* BaMgCuAs2 [I-4m2]: HSE06 (remark: doubtful: it includes the strain energy of another functional's geometry) heat of formation -0.8 eV per atom
* TiNb4 [C2/m], (100) surface, 20.2 Å film: optB88-vdW E_surf 2.5 J/m²
* BaZnBiSb [I4/mmm], (100) surface, 4.5 Å film: HISS (remark: doubtful: it includes the strain energy of another functional's geometry) E_surf 0.4 J/m²
* chalcopyrite CuBSe2: MS1 heat of formation -0.1 eV per atom
* hexagonal diamond Si, Co on a lattice site, 1 out of 36: PBEsol (remark: doubtful: the moment doesn't fit the electron count, so bands are partly filled on this k-mesh) theoretical occupied-unoccupied gap 0.000 eV
* Pt3Cu4Sn [P-1]: PBEsol theoretical band-gap energy 0.0 eV
* HfSeTe [P3m1], Se-site Br (site 1 of 4), 1 out of 16: rVV10 DOS within ~0.4 eV of E_F 0.293 states/eV per atom
* LuPd2Si [Pnma]: PBEsol DOS within ~0.4 eV of E_F 0.382 states/eV per atom